Computed values

compound; symmetry; system; functional; remark; result
β-quartz silicon(IV) oxide; -; biaxially strained by -1.5% in the (11-20) plane; BKS (force field); -; "energy relative to the unstrained cell 4.440 meV/atom; mean in-plane stress, positive in tension -3.404 GPa"
HfGeSiN4; Cm; biaxially strained by -1.2% in the (001) plane; PET-OMAD-S+D3(BJ) (machine-learned potential); -; "energy relative to the unstrained cell 4.172 meV/atom; mean in-plane stress, positive in tension -5.133 GPa"
Ge2Si; Imma; under +0.75% shear between [001] and [100]; PET-OMAD-S (machine-learned potential); -; "energy relative to the unstrained cell 0.222 meV/atom; shear stress 0.419 GPa"
ordered Ge0.4Si0.6; R3m; under +3.6% shear between [11-20] and [0001]; Tersoff (force field); -; "energy relative to the unstrained cell 4.231 meV/atom; shear stress 1.784 GPa"
spinel cadmium gallium oxide; Fd-3m; biaxially strained by +0.5% in the (001) plane; GFN1-xTB (tight binding); -; "energy relative to the unstrained cell 0.145 meV/atom; mean in-plane stress, positive in tension 0.363 GPa"
Ni3GeSi2; Pm; +2% [001] uniaxial strain; PBEsol; doubtful: the k-mesh, or the interpolation on it, may be too coarse; "energy relative to the unstrained cell 1.049 meV/atom; uniaxial stress, positive in tension 1.372 GPa"
1T-hafnium(IV) sulfide; -; under +3.38% shear between [1-100] and [0001]; PET-MAD-S 1.6+D3(BJ) (machine-learned potential); -; "energy relative to the unstrained cell 0.570 meV/atom; shear stress 0.228 GPa"
Al2Cu; P-3m1; under biaxial strain of +2% in the (0001) plane, other dimensions fixed; PET-OMat-S (machine-learned potential); -; "energy relative to the unstrained cell 7.286 meV/atom; mean in-plane stress, positive in tension 3.780 GPa"
ordered GeS0.5Se0.5; -; two-dimensional (2D) nanosheet, under an in-plane biaxial strain of -1.2%; LDA; -; "energy relative to the unstrained cell 2.659 meV/atom; mean in-plane stress, positive in tension -0.957 N/m"
Hf5Ga3; P63/mcm; +1.2% biaxial strain in the (0001) plane; PET-MAD-S 1.6 (machine-learned potential); -; "energy relative to the unstrained cell 4.494 meV/atom; mean in-plane stress, positive in tension 2.968 GPa"
ordered AlP0.5As0.5; P-4m2; under +5.4% shear between [100] and [001]; MS2; -; "energy relative to the unstrained cell 12.28 meV/atom; shear stress 3.366 GPa"
ordered ZnS0.2Se0.6Te0.2; Imm2; biaxially strained by -1.6% in the (001) plane; PET-OMAD-S (machine-learned potential); -; "energy relative to the unstrained cell 2.896 meV/atom; mean in-plane stress, positive in tension -1.283 GPa"
Hf2Au; I4/mmm; biaxially strained by -0.75% in the (001) plane; PET-MAD-S 1.6 (machine-learned potential); -; "energy relative to the unstrained cell 0.565 meV/atom; mean in-plane stress, positive in tension -0.624 GPa"
TiWC; P3m1; +1% biaxial strain in the (10-10) plane; SevenNet-0 (machine-learned potential); -; "energy relative to the unstrained cell 3.204 meV/atom; mean in-plane stress, positive in tension 3.924 GPa"
ordered Mg0.5Hg0.5F2; Cmmm; biaxially strained by -0.8% in the (100) plane; PBE; -; "energy relative to the unstrained cell 1.376 meV/atom; mean in-plane stress, positive in tension -1.693 GPa"
Cd2HgZnS4; P3m1; -3% uniaxial strain along [11-20]; Stillinger-Weber (force field); -; "energy relative to the unstrained cell 6.738 meV/atom; uniaxial stress, positive in tension -3.000 GPa"
Ga2Al3NP4; Cm; biaxially strained by -0.5% in the (100) plane; PET-OMAD-S (machine-learned potential); -; "energy relative to the unstrained cell 0.553 meV/atom; mean in-plane stress, positive in tension -0.951 GPa"
GeBi2Te4; -; two-dimensional (2D) nanosheet, under an in-plane biaxial strain of +2%; PET-OMat-S (machine-learned potential); -; "energy relative to the unstrained cell 4.916 meV/atom; mean in-plane stress, positive in tension 1.574 N/m"
rutile TiO2; P42/mnm; +3% uniaxial strain along [001], other dimensions held; LDA; -; "energy relative to the unstrained cell 14.26 meV/atom; uniaxial stress, positive in tension 14.65 GPa"
Co7Ni; Pmm2; under biaxial strain of +1.5% in the (001) plane, other dimensions fixed; PET-OMat-S (machine-learned potential); -; "energy relative to the unstrained cell 6.070 meV/atom; mean in-plane stress, positive in tension 5.937 GPa"
Ag2Cu3Se4; P-43m; +1.6% biaxial strain in the (001) plane; SevenNet-l3i5 (machine-learned potential); -; "energy relative to the unstrained cell 0.769 meV/atom; mean in-plane stress, positive in tension 0.373 GPa"
Ta5N6; P6_3/mcm; biaxially strained by -1% in the (0001) plane; PET-MAD-S 1.6 (machine-learned potential); -; "energy relative to the unstrained cell 3.519 meV/atom; mean in-plane stress, positive in tension -5.177 GPa"
Cd3ZnS4; P-43m; +1% biaxial strain in the (001) plane; PBEsol; -; "energy relative to the unstrained cell 0.813 meV/atom; mean in-plane stress, positive in tension 0.560 GPa"
4H-carborundum; -; biaxially strained by +3% in the (0001) plane; PBEsol; -; "energy relative to the unstrained cell 32.38 meV/atom; mean in-plane stress, positive in tension 15.74 GPa"
Pb4SnS4Te; R3m; under uniaxial strain of +4.5% in the [010] direction, other dimensions fixed; PET-OMat-S (machine-learned potential); -; "energy relative to the unstrained cell 11.66 meV/atom; uniaxial stress, positive in tension 2.827 GPa"
LiPt7; Fm-3m; -0.8% [110] uniaxial strain; GFN1-xTB (tight binding); -; "energy relative to the unstrained cell 0.344 meV/atom; uniaxial stress, positive in tension -1.025 GPa"
CdInAlO4; R3m; -1% uniaxial strain along [0001]; PET-OMAD-S (machine-learned potential); -; "energy relative to the unstrained cell 0.714 meV/atom; uniaxial stress, positive in tension -1.884 GPa"
SnGeSi2O8; Cmm2; -3% uniaxial strain along [100]; PBE; doubtful; energy relative to the unstrained cell 11.77 meV/atom
ordered Si0.5Ge0.5; R-3m; +1% [11-20] uniaxial strain; GFN1-xTB (tight binding); -; "energy relative to the unstrained cell 0.771 meV/atom; uniaxial stress, positive in tension 1.063 GPa"
Nb3N2; R-3m; biaxially strained by +1% in the (0001) plane; PET-MAD-S 1.6 (machine-learned potential); -; "energy relative to the unstrained cell 1.637 meV/atom; mean in-plane stress, positive in tension 2.167 GPa"
ordered InTe0.5Se0.25S0.25; I-4m2; under biaxial strain of +4.5% in the (001) plane, other dimensions fixed; PET-MAD-S 1.6 (machine-learned potential); -; "energy relative to the unstrained cell 29.83 meV/atom; mean in-plane stress, positive in tension 3.435 GPa"
ordered W0.5Mo0.5S2; -; two-dimensional (2D) nanosheet, under an in-plane biaxial strain of +1.5%; PBEsol; -; "energy relative to the unstrained cell 6.634 meV/atom; mean in-plane stress, positive in tension 2.534 N/m"